Simulation summary

hybrid DFT (HSE06) run on AgSnBi (P4̄3m) finished: calculated band gap = 0.0 eV
hybrid DFT (HSE06) run on WMoRuCu (Pmm2) (remark: doubtful: it includes the strain energy of another functional's geometry) finished: formation energy = 0.2 eV/atom
DFT (r2SCAN) run on ScSbS (P4/nmm) finished: density = 5.045 g/cm³, mean distance to the nearest neighbour = 2.641 Å, lattice constant a = 3.992 Å, lattice constant c = 8.210 Å, mean distance from the Sb site to its 4 nearest neighbours = 2.823 Å
rVV10 run on C₄Se₆ (P2₁/c) finished: calculated band gap = 1.1 eV
DFT (r2SCAN) run on Cr₄ZrSe₈ (P3̄m1), ferromagnetic order finished: density of states within about 0.4 eV of the Fermi level = 0.301 states/eV per atom, spin polarisation near the Fermi level = 55.25 %, largest spin moment on one atom = 2.808 μB
BLYP run on Y₃FeSn (Pm3̄m) finished: formation energy = -0.2 eV/atom
SevenNet-l3i5 (machine-learned potential) run on Au2AgSn6 (C2/m) finished: volume = 25 Å³/atom
DFT (r2SCAN) run on WMoC (Pca2₁), ε_[001] = +1.6%, uniaxial finished: volume = 13 Å³/atom